Simulation summary

Pt(111) whose terrace holds 8.4 F atoms per nm², etch step *PtF3 + *F → PtF4(g) (the Pt is an adatom, and takes F from the terrace), lateral cell area of 1.07 nm² / r2SCAN+rVV10 (remark: not checked against measurements; its electronic state is in doubt) / ΔE to the adsorbed final state, prior to desorption -0.17 eV / E$_{rxn}$ to the adsorbed product (lowest-energy configuration found) -0.37 eV
amorphous In-Ga-Zn oxide (In:Ga:Zn = 1:2:1), O atom (bonded to 2 In and 1 Ga; 3.05 Å from the defect) at interstitial H (charge -1; as a hydroxyl; nearest metals In at 2.5 Å, In at 2.6 Å, In at 2.6 Å, Ga at 2.9 Å and In at 3.0 Å) / HSE06 on r2SCAN geometries (remark: such values missed their lab check; a learned potential made the glass; it may ionize in a larger cell; metals trap two of the electrons, and in HSE06 such forms are almost never as stable as charge +1; includes a lasting rearrangement of the glass; the sign means little, as η is near 1) / ¹⁷O quadrupolar coupling constant C_Q 3.27 MHz